DFT results

formula  case  theory  remark  local spin population from Voronoi analysis [electrons]
m-hafnium oxide  Si-Si pair (Si(Hf)–Si(Hf)), charge -1, spin 1/2, about C1 symmetry, nucleus: Hf with 7 O at 2.04 to 2.23 Å, 3.46 Å from the atom with the most spin  DD-PBE0 on HSE06 geometries  this charge is never the stable one  0.008